First-principles data

## Ti2TaAlC2 [P-3m1], Si on the C site (Si_C) (next to 3 Ta and 3 Ti), substitution level 1/16
PET-MAD-S 1.6 (machine-learned potential) results
substitution energy: 3.6 eV

## La2RhAl4Ge2 (100) [I4/mmm], 8.5 Å thick layer
HSE06 results
remark: doubtful: it includes the strain energy of another functional's geometry
surface energy: 1.3 J/m2

## Ti6Ir5 [Cmmm]
r2SCAN results
lattice constant a: 4.265 Å
lattice constant b: 12.77 Å
lattice constant c: 6.346 Å

## Pt5Se6Te4 [P-3m1], In on the Pt site (In_Pt) (next to 3 Se and 3 Te), substitution level 1/20
TM results
remark: doubtful: it includes the strain energy of another functional's geometry
substitution energy: 0.0 eV

## Ba3Ta2CrO9 [P-3m1]
r2SCAN results
lattice constant a: 5.725 Å
lattice constant c: 7.021 Å
density: 8.082 g/cm³
mean distance to the nearest neighbour: 2.174 Å
mean distance from Ta to its 6 nearest neighbours: 2.020 Å

## Ba5Pt2In [Fmmm], Zn on the In site (Zn_In), substitution level 1/4
optB88-vdW results
remark: doubtful: it includes the strain energy of another functional's geometry
substitution energy: 0.7 eV

## Sc3NiAl5 [P31m], neutral Sc antisite on the Al site (Sc_Al) (6-fold site), 27-atom cell, μ_i = μ_i(pure element)
PBEsol results
formation energy: 1.3 eV

## Ir2HgO6 [P-31m], neutral O vacancy (V_O), simulation box of 27 atoms
r2SCAN results
density of states within about 0.4 eV of the Fermi level: 0.511 states/eV per atom
spin polarisation near the Fermi level: -9.86 %
largest spin moment on one atom: 0.981 μB

## Rb4KI5 [I4/mmm], (100) surface, 10.2 Å film
HSE06 results
theoretical smallest direct gap: 4.348 eV

## CdSnO2 [Pm], neutral Cd vacancy (V_Cd) (site 3 of 3), simulation box of 24 atoms
r²SCAN0 results
theoretical widest gap near the Fermi level: 2.002 eV
theoretical gap between filled and empty levels: 2.002 eV

## FeAuSb4 [P2/m], (110) surface, 12.5 Å film
r2SCAN results
mean distance to the nearest neighbour: 2.512 Å
distance between the film's outermost nuclei: 10.28 Å
shortest distance between two atoms: 2.404 Å

## Na2TlFeO4 [P2/m]
PBEsol results
theoretical gap between filled and empty levels: 0.121 eV

## CuPd6AuSn4 (10-10) [P-3m1], 3.9 Å thick layer
rev-vdW-DF2 results
density of states within about 0.2 eV of the Fermi level: 0.474 states/eV per atom

## Pd5AgP [P4/mmm]
PBEsol results
density of states within about 0.4 eV of the Fermi level: 0.548 states/eV per atom

## La2Cu2Ga [Immm]
MACE-MPA-0 (machine-learned potential) results
remark: doubtful: it relaxed to a cell whose proportions differ from the given one's by over 8%
formation energy: -0.3 eV/atom

## Sc5Ir4In [P4/mmm], (101) surface, 9.2 Å film
WC results
remark: doubtful: it includes the strain energy of another functional's geometry
surface energy: 2.1 J/m2

## Sr3Cu4Al2 [C2/m]
optB88-vdW results
remark: doubtful: it includes the strain energy of another functional's geometry
formation energy: -0.3 eV/atom

## Hf2TiVO8 [Imm2]
HSEsol results
largest spin moment on one atom: 0.986 μB

## GaAlTe2 [P-6m2], Si substituting for Ga, 1 in 8
r²SCAN+D3(BJ) results
substitution energy: 1.8 eV

## MoSeTe [P63mc], sheet, 1 layer
HSE06 results
theoretical band gap: 1.8 eV

## ScHfGe4 (010) [Amm2], 11.4 Å thick layer
PET-OMat-S (machine-learned potential) results
surface energy: 1.4 J/m2

## Ti2Fe2Rh2GaAl [P-4m2], neutral Ti antisite on the Fe site (Ti_Fe), 32-atom cell, μ_i = μ_i(pure element)
LDA results
remark: doubtful: it includes the strain energy of another functional's geometry
formation energy: 1.1 eV

## LiAlO2 [I41/amd], (110) surface, 8.2 Å film
r2SCAN results
theoretical band gap: 4.4 eV

## Tl2SeCl2Br4 (101) [I4/m], 5.8 Å thick layer
LDA results
ionization potential: 6.7 eV